Calculated properties

formula  symmetry  system  functional  remark  result
a single Mn adatom on Ru(0001) under 3% of biaxial compression  -  -  GGA-PBEsol  the same calculation in r2SCAN+rVV10 missed its lab check on metal adatoms  adatom adsorption energy E$_{ads}$ (gas-phase atom as zero, negative if bound) -3.862 eV
O/Ta(110) with 26.1 O atoms nm⁻² adsorbed on the originally clean surface  -  reaction H2O(g) → O(surface) + H2(g), surface unit cell of 0.92 nm²  RPBE//r2SCAN+rVV10  r2SCAN+rVV10 missed its lab check; a rebuilt layer, which a real surface needn't reach  avg. reaction energy, zero to current coverage -1.54 eV
amorphous In-Ga oxide (In:Ga = 2:1)  -  Ga atom (neighbours O at 1.82, 1.87, 1.94 and 1.99 Å; nearest metal Ga at 2.91 Å; 2.08 Å from the defect) at an O vacancy with one H 2.7 Å away (charge 0; as H on metal; the missing O was bonded to 2 In and 2 Ga; the metals nearest to the vacant site are In at 1.9 Å, Ga at 2.1 Å, In at 2.2 Å, Ga at 2.5 Å and Ga at 3.6 Å)  LAK on r2SCAN geometries  not checked against measurements; a learned potential made the glass; the isotropic part lacks core polarization; this form is never the stable one in HSE06  ⁶⁹Ga Fermi-contact hyperfine constant 600 MHz; principal hyperfine parameter A$_{ii}$(⁶⁹Ga), smallest by absolute value 564 MHz; principal ⁶⁹Ga hyperfine coupling constant of intermediate magnitude 566 MHz; ⁶⁹Ga HFC tensor principal value of greatest magnitude 671 MHz
1L-MoS$_{2}$ after adsorption of 8.6 Cl/nm²  -  removal of one surface atom as SCl(g), surface unit cell of 1.40 nm²  r2SCAN+rVV10  not checked against measurements; a rebuilt layer, which a real surface needn't reach; an upper bound; its electronic state is in doubt  energy cost of removal at the easiest site found, with any ligands abstracted from the surface 3.37 eV
O-site F in amorphous In-Zn mixed oxide ([In]:[Zn] = 1:3)  -  O site whose first shell was Zn (1.95, 1.99, 2.04 Å) and In (2.08 Å), electron chemical potential at the CBM, atomic chemical potentials set by ½F$_{2}$ and ½O$_{2}$  HISS  a learned potential made the glass; not checked against measurements; one site in one model; may include the glass's own relaxation; includes a lasting rearrangement of the glass  charged-state formation energy (q = +1) -1.59 eV
amorphous multicomponent oxide with In, Ga and Zn cations in a mole ratio of 3:2:1  -  In atom (bonded to 5 O; 2.73 Å from the defect) at interstitial H (charge +1; as a hydroxyl; nearest metals Ga at 2.5 Å, In at 2.6 Å, In at 2.7 Å, In at 2.8 Å and In at 2.8 Å)  r²SCAN  such values missed their lab check, which had only other elements; a learned potential made the glass; the sign means little, as η is near 1  ¹¹⁵In NMR quadrupolar coupling parameter C_Q 215 MHz; asymmetry parameter η of the electric field gradient tensor 0.94
bare W(110)  -  reaction Ti(NMe2)3* → Ti(NMe2)2* + NMe2* (further dissociation; following Ti(NMe2)4 → Ti(NMe2)3* + NMe2*; the grafted Ti is bonded to four W of the surface), 1.13 nm² cell  r2SCAN+rVV10  -  QTAIM (Bader) charge of the reacting Ti atom at the transition state 1.52 e; QTAIM (Bader) charge of the reacting N atom at the transition state -1.18 e
bilayer of H-WSeTe (Te-W-Se from the bottom) on H-WSeTe (Se-W-Te from the bottom) in AbA BcB stacking  -  stacking listed bottom to top, anions in uppercase  LDA  not checked against measurements  d$_{int}$ (distance between the layers' facing atomic planes) 3.471 Å; electrostatic potential difference (vacuum above minus vacuum below) -35.8 mV; interlayer shear mode (SM) frequency for rigid layers 14.9 1/cm; rigid-layer breathing mode frequency 22.5 1/cm; energy separation of the two uppermost valence bands at the K point 63 meV; V$_{top}$ − V$_{bottom}$ (mean electrostatic potential at each layer's atoms) -31.0 mV
interstitial H in amorphous Ga-Sn-Zn oxide (Ga:Sn:Zn = 1:2:4)  -  12 sampled sites that can trap electrons, Fermi level at the conduction band minimum  DD-PBE0  a learned potential made the glass; not checked against measurements  sites stable in the -1 charge state, as a share of all sites 50 %; sites stable in the +1 charge state, as a share of all sites 50 %
the aqueous conversion of [ReO3(C3H3O4)(H2O)2] (distorted octahedral, singlet, ligand bound by 1 carboxyl O, protonated at carboxyl O) to [ReO3(C3H4O4)(OH)] (trigonal bipyramidal, singlet, ligand bound by 1 carboxyl O, protonated at carboxyl O ×2)  -  balanced by liquid water; ligand, in any protonation state: malonate  LC-ωPBE-D3(BJ)/SMD//B3LYP-D4 with no outer waters  not checked against measurements  standard free energy change ΔG° at 25 °C -10.8 kJ mol⁻¹
amorphous multicomponent oxide with In, Ga and Zn cations in a mole ratio of 1:3:2  -  Ga atom (neighbours O at 1.83, 1.83, 1.85 and 1.95 Å; nearest metal Ga at 2.95 Å; 2.27 Å from the defect) at interstitial H (charge +1; as a hydroxyl; nearest metals Ga at 2.3 Å, Zn at 2.4 Å, Zn at 2.5 Å, Zn at 2.7 Å and Ga at 2.9 Å)  LAK on r2SCAN geometries  such values missed their lab check; a learned potential made the glass; includes a lasting rearrangement of the glass  ⁷¹Ga NMR quadrupolar coupling parameter C_Q 26.1 MHz; asymmetry parameter η of the electric field gradient tensor 0.48
cubic yttrium oxide  -  substitutional N impurity at the O site (NO), net magnetization 1 μB (q = +4), 2 μB (q = +3), metastable geometry for q = +3  HSE06 + one-dimensional multiphonon theory  it has rearranged away from the named sites; one charge is never the lowest (negative U); a lower electronic state was found; from an extrapolated curve; other routes probably dominate; such values missed their lab check badly, and real capture can be far faster  σ$_{n}$(T = 300 K) for direct multiphonon capture of an electron at a defect of charge +4 1.6e-19 cm²; σ$_{n}$(T = 150 K) for direct multiphonon capture of an electron at a defect of charge +4 1.2e-20 cm²; σ$_{n}$(T = 450 K) for direct multiphonon capture of an electron at a defect of charge +4 2.3e-18 cm²; electron trapping coefficient at 300 K via direct multiphonon emission, trap charge state +4 prior to capture 2.6e-12 cm³/s; local Arrhenius activation energy of the electron-capture cross-section σ$_{n}$ at about 300 K, trap charge +4 before capture 0.15 eV
Ti-site co-substituted BaTiO$_{3}$ perovskite (1 In + 1 Ta, 8-f.u. cell)  -  most stable arrangement identified, unstressed, Cm (No. 8), pseudo-cubic frame a ≤ b ≤ c, mechanically clamped monodomain at 0 K  r2SCAN+rVV10 with PBEsol's Born charges and ε∞  this method missed its lab check; the cell is polar, so this may be a frozen ferroelectric's response  mean static relative permittivity 49.6; static k-value in the a direction 61.2; static permittivity ε$_{b}$ 61.2; total (ionic + electronic) dielectric constant in the c direction 26.3
amorphous HfO$_{2}$ slab bearing 6.7 OH per square nanometer of surface  -  band of the antisymmetric Hf-O stretch of O bonded to two Hf (one mode per cell) at the reacting site after the step O-HfCl3* + H2O → O-HfCl2(OH)* + HCl (earlier: HfCl4 binds at O-H and loses Cl as HCl), 1.2 nm² supercell  r2SCAN+rVV10  not checked against measurements; one small patch, and a learned potential made the glass; the product may have lower forms  per-cell infrared absorption intensity for light polarized normal to the surface 97 km/mol
C (carbon)  Fd$\bar{3}$m  substitutional Cd (CdC), total magnetic moment 1 μB for q = -1 and 0 μB for q = -2  DD-r2SCAN  such values missed their lab check  E(q = -1, R$_{eq}$ of q = -2) − E(q = -1, R$_{eq}$ of q = -1) 0.11 eV; Huang–Rhys factor for lattice relaxation after the charge-state change -2 → -1, evaluated in charge state -1 1.9; effective harmonic phonon energy of the q = -1 potential energy curve in the -1/-2 configuration coordinate diagram 57 meV; E(q = -2, R$_{eq}$ of q = -1) − E(q = -2, R$_{eq}$ of q = -2) 0.11 eV; Huang–Rhys factor for lattice relaxation after the charge-state change -1 → -2, evaluated in charge state -2 1.9; effective harmonic phonon energy of the q = -2 potential energy curve in the -1/-2 configuration coordinate diagram 58 meV
gas-phase ion-pair formation e⁻ + Mo(CO)5(NMe3) → Mo(CO)5⁻ + NMe3⁺ + e⁻  -  -  B2GP-PLYP-D3(BJ)//ωB97X-D3(BJ)  not checked against measurements  0 K thermochemical limit for the reaction 7.27 eV
InGaZnO$_{4}$ (IGZO)  P2/m  vacancy–Al complex (VGa–AlGa), ordered cation arrangement, net magnetization 1 μB (q = 0), 0 μB (q = -1)  HISS  one charge is never the lowest (negative U); such values missed their lab check  vertical photoionization energy for electron emission from charge state -1 3.19 eV; vertical emission energy for recombination of a valence band hole with the defect in charge state -1 0.85 eV
strontium and tungsten co-doped tetragonal-phase ZrO$_{2}$ (P42/nmc), at 6.25% and 6.25% of cation sites, respectively  -  fully relaxed, single Zr$_{28}$Sr$_{2}$W$_{2}$O$_{64}$ SQS  GGA-PBEsol  not checked against measurements  direction-averaged optical permittivity 5.54
zinc-blende ZnSe  F-43m  N on Se's site next to a vacancy of Se, in its lowest form at each charge  DD-r2SCAN  not checked against measurements  lowest eigenvalue of the elastic dipole tensor in charge state +1, with the Fermi level at the VBM (positive for lattice expansion) -5.0 eV; second-largest principal value of the elastic dipole tensor P$_{ij}$ at q = +1 with the Fermi level at the valence band edge (positive sign for expansion) -4.9 eV; largest principal elastic dipole component, q = +1, Fermi level referenced to and set at the VBM (positive sign for lattice dilation) -1.7 eV
substitution of Cl⁻ for H₂O in [RhCl₂(H₂O)₄]⁺ to form [RhCl₃(H₂O)₃] in aqueous solution  -  -  r2SCAN-D4/SMD//B3LYP-D4 with 12 explicit outer waters  the same calculation in ωB97M-V/SMD missed its lab check; the method's mean absolute error on like measurements is 2.9 log units  log10 K$_{assoc}$ at T = 25 °C 2.1
gaseous Mo(CO)5(CNMe)  -  name: pentacarbonyl(methyl isocyanide)molybdenum  binary-encounter-Bethe (BEB) theory on G0W0 levels//ωB97X-D3(BJ)  not checked against measurements  maximum total EI cross section 28.5 Å²; electron energy E$_{max}$ at peak ionization cross section 82 eV
O-site N in amorphous Ga-Zn mixed oxide ([Ga]:[Zn] = 5:1)  -  E$_{F}$ = E$_{CBM}$, μ referenced to ½N$_{2}$ and ½O$_{2}$  HISS  a learned potential made the glass; not checked against measurements, and a related check on crystals missed  formation energy spread (1σ) over sites at charge +1 0.48 eV; formation energy spread (1σ) over sites at charge -1 0.25 eV
amorphous gallium-zinc oxide (1:5 Ga:Zn)  -  Ga atom (bonded to 4 O; 2.45 Å from the defect) at interstitial H (charge -1; as a hydroxyl; nearest metals Zn at 2.4 Å, Ga at 2.4 Å, Zn at 2.5 Å, Zn at 2.7 Å and Zn at 2.7 Å)  LAK on r2SCAN geometries  such values missed their lab check; a learned potential made the glass; metals trap two of the electrons, and in HSE06 such forms are almost never as stable as charge +1; includes a lasting rearrangement of the glass  ⁷¹Ga NMR quadrupolar coupling parameter C_Q -20.1 MHz
interstitial O in amorphous Ga-Zn oxide (Ga:Zn = 1:2)  -  charge -2, as an oxide ion, with O bonded to Ga at 1.92 Å, Ga at 2.02 Å, Zn at 2.02 Å, Ga at 2.10 Å  r²SCAN  a learned potential made the glass  ω$_{max}$ of the defect (harmonic, host fixed) 540 1/cm; Bader charge q$_{Bader}$ of that O -1.34 e
ferroelectric o-phase (Pca21) Hf$_{0.5}$Zr$_{0.5}$O$_{2}$ (001) layer between two grounded Ta-terminated TaN (111) contacts  -  ordered-alloy film of 8 cation layers, rocksalt TaN strained to the film lattice, monodomain with sharp interfaces, P relative to cubic fluorite, 1/2 H added per outermost cation at the top interface, P directed toward the top electrode  PBEsol on r2SCAN+rVV10 geometries  not checked against measurements; an electrode reconstructed; an electrode reconstructed in the reference capacitor  n-type Schottky barrier shift at the top interface with respect to the stoichiometric case -0.72 eV
Si vacancy defect near the (111) Si/SiO$_{2}$ interface  -  3.8 Å into the Si from interface 2, at a site bonded to 4 Si  HSE  one site in one model; this method missed its lab check  one third of the trace of the 29Si hyperfine tensor A, atom with the most spin, charge state -1 -361.5 MHz
SiO$_{2}$ on strained Si$_{0.75}$Ge$_{0.25}$(001) lattice-matched in plane to Si  -  Si atom (bonded to 1 H at 1.48 Å, 2 O at 1.63 to 1.64 Å and 1 Si at 2.36 Å; bonded to the added H; 0.1 Å into the Si0.75Ge0.25 from the interface) at interstitial H (charge 0; spin moment 1 μB; 0.9 Å into the amorphous SiO2 from the interface) in a stack  PBEsol ΔSCF on HSE06 geometries  atoms' shifts narrowly missed their lab check; one small model of the interface; the alloy is an ordered stand-in; the frozen core made Si's shifts 12% too large in test molecules  Si 2p chemical shift due to initial-state effects, relative to the same atom in the defect-free system -0.09 eV; final-state relaxation contribution to the Si 2p BE shift vs. the same atom with no defect 0.20 eV
hexagonal 2H-MoS$_{2}$ (P63/mmc) with S sites 2.08% occupied by Sb (7.7×10²⁰ dopants/cm³)  -  layered bulk, periodic dopants (q = 0), undoped r2SCAN+rVV10 cell, w/o SOC  HSE06 on r2SCAN+rVV10 geometries  not checked against measurements; its carriers are neither clearly free nor bound  energy of the K conduction valley above the CBM, undoped host 0.001 eV; doped-minus-undoped energy of the conduction valley at K relative to the conduction band edge 0.053 eV
Al$_{3}$Ni$_{2}$  P$\bar{3}$m1  scandium impurity atoms dissolved, chemical potentials bounded by the elemental phases or spontaneous vacancy formation, competing compounds not considered  RPBE on r2SCAN geometries  the same calculation in r2SCAN missed its lab check; may not be converged with the cell's size; this route is in doubt  equilibrium activation energy Q for diffusion via Ni vacancies in the Ni-rich limit, measured from its lowest-energy site 6.17 eV; equilibrium E$_{a}$ for Ni-vacancy-assisted diffusion from the ground-state site, Al-rich 2.21 eV
adsorbate-free Si(001)-(2x1)  -  band of the Si-As stretch of AsH2 bonded to Si (mixed with the motion of the slab's own bonds; one mode per cell) at the reacting site after the step AsH3(g) → AsH2* + H* (at the two atoms of one dimer (bare Si and bare Sn)), 2.4 nm² supercell  rev-vdW-DF2  the product may have lower forms  bond length averaged over the stretching bonds 2.401 Å
α-quartz silica  P3$_{2}$21  P–P complex (PSi–PSi), total magnetic moment 0 μB for q = +2 and 1 μB for q = +1  DD-r2SCAN  one charge is never the lowest (negative U); the pair isn't bound at some charges; one vibration describes it poorly; such values missed their lab check  Huang–Rhys factor for lattice relaxation after the charge-state change +1 → +2, evaluated in charge state +2 100; effective harmonic phonon energy of the q = +2 potential energy curve in the +2/+1 configuration coordinate diagram 38 meV; effective harmonic phonon energy of the q = +1 potential energy curve in the +2/+1 configuration coordinate diagram 36 meV; emission linewidth at 0 K for hole capture by the +1 charge state 0.81 eV
zinc-blende InP  F-43m  Ge on P's site, net spin 1 μB at charge 0 and 0 μB at charge -1  r²SCAN  such barriers missed their lab check, and real ones can be far lower  classical electron capture barrier at charge 0 from the configuration coordinate diagram 0.59 eV